DFT results

Sc8P3OS4 (R-3m) by DFT (r2SCAN) (remark: metallic, and in good metals electrons carry most of the heat) → bulk-to-shear modulus ratio 1.46, longitudinal sound velocity 7.55 km s⁻¹, S-wave velocity VS 4.52 km s⁻¹, average sound velocity 5.00 km s⁻¹, TD 575 K, κL,min 1.4 W/(m·K)
TlZn(SO4)Cl (P21/c) by DFT (r2SCAN) → bulk-to-shear modulus ratio 1.78, longitudinal sound velocity 2.73 km s⁻¹, S-wave velocity VS 1.55 km s⁻¹, average sound velocity 1.72 km s⁻¹, TD 197 K, κL,min 0.48 W/(m·K)
Zr2VMo3 (R-3m) by DFT (r2SCAN) (remark: metallic, and in good metals electrons carry most of the heat) → bulk-to-shear modulus ratio 3.21, longitudinal sound velocity 5.69 km s⁻¹, S-wave velocity VS 2.67 km s⁻¹, average sound velocity 3.01 km s⁻¹, TD 343 K, κL,min 0.90 W/(m·K)
C8H10O5 (P21) by r2SCAN+rVV10 → bulk-to-shear modulus ratio 2.01, longitudinal sound velocity 4.10 km s⁻¹, S-wave velocity VS 2.24 km s⁻¹, average sound velocity 2.50 km s⁻¹, TD 368 K, κL,min 1.2 W/(m·K)
SrIrAl2 (Cmcm) by DFT (r2SCAN) (remark: metallic, and in good metals electrons carry most of the heat) → bulk-to-shear modulus ratio 1.69, longitudinal sound velocity 4.35 km s⁻¹, S-wave velocity VS 2.50 km s⁻¹, average sound velocity 2.78 km s⁻¹, TD 294 K, κL,min 0.66 W/(m·K)
TmAl3C3 (P63/mmc) by DFT (r2SCAN) → bulk-to-shear modulus ratio 1.14, longitudinal sound velocity 8.22 km s⁻¹, S-wave velocity VS 5.23 km s⁻¹, average sound velocity 5.75 km s⁻¹, TD 744 K, κL,min 2.0 W/(m·K)
TiPt2Au (Pmmn) by DFT (r2SCAN) (remark: metallic, and in good metals electrons carry most of the heat) → bulk-to-shear modulus ratio 3.01, longitudinal sound velocity 4.37 km s⁻¹, S-wave velocity VS 2.10 km s⁻¹, average sound velocity 2.36 km s⁻¹, TD 281 K, κL,min 0.76 W/(m·K)
Sr2IrPd3Sn4 (P-4m2) by DFT (r2SCAN) (remark: metallic, and in good metals electrons carry most of the heat) → bulk-to-shear modulus ratio 3.74, longitudinal sound velocity 3.69 km s⁻¹, S-wave velocity VS 1.64 km s⁻¹, average sound velocity 1.85 km s⁻¹, TD 194 K, κL,min 0.48 W/(m·K)
HgAsP (P1) by DFT (r2SCAN) → bulk-to-shear modulus ratio 2.02, longitudinal sound velocity 2.75 km s⁻¹, S-wave velocity VS 1.50 km s⁻¹, average sound velocity 1.68 km s⁻¹, TD 173 K, κL,min 0.38 W/(m·K)
Ba6IrO (P-31m) by r2SCAN+rVV10 (remark: metallic, and in good metals electrons carry most of the heat) → bulk-to-shear modulus ratio 3.01, longitudinal sound velocity 2.00 km s⁻¹, S-wave velocity VS 0.96 km s⁻¹, average sound velocity 1.08 km s⁻¹, TD 89 K, κL,min 0.17 W/(m·K)
MgPd2F8 (C2/m) by DFT (r2SCAN) → bulk-to-shear modulus ratio 2.35, longitudinal sound velocity 4.50 km s⁻¹, S-wave velocity VS 2.35 km s⁻¹, average sound velocity 2.63 km s⁻¹, TD 338 K, κL,min 0.96 W/(m·K)
Sr2Zn3 (Immm) by DFT (r2SCAN) (remark: metallic, and in good metals electrons carry most of the heat) → bulk-to-shear modulus ratio 2.00, longitudinal sound velocity 3.38 km s⁻¹, S-wave velocity VS 1.85 km s⁻¹, average sound velocity 2.07 km s⁻¹, TD 207 K, κL,min 0.45 W/(m·K)
Co2Pt (Pnma) by DFT (r2SCAN) (remark: metallic, and in good metals electrons carry most of the heat) → bulk-to-shear modulus ratio 2.28, longitudinal sound velocity 5.01 km s⁻¹, S-wave velocity VS 2.64 km s⁻¹, average sound velocity 2.95 km s⁻¹, TD 378 K, κL,min 1.1 W/(m·K)
PbFe3(P2O7)2 (P21/c) by r2SCAN+U → bulk-to-shear modulus ratio 2.07, longitudinal sound velocity 5.92 km s⁻¹, S-wave velocity VS 3.20 km s⁻¹, average sound velocity 3.58 km s⁻¹, TD 466 K, κL,min 1.3 W/(m·K)
YVSe4 (P-1) by r2SCAN+rVV10 → bulk-to-shear modulus ratio 2.02, longitudinal sound velocity 2.70 km s⁻¹, S-wave velocity VS 1.48 km s⁻¹, average sound velocity 1.65 km s⁻¹, TD 162 K, κL,min 0.34 W/(m·K)
LiFePtO4 (Imma) by r2SCAN+U → bulk-to-shear modulus ratio 2.10, longitudinal sound velocity 5.34 km s⁻¹, S-wave velocity VS 2.88 km s⁻¹, average sound velocity 3.22 km s⁻¹, TD 430 K, κL,min 1.2 W/(m·K)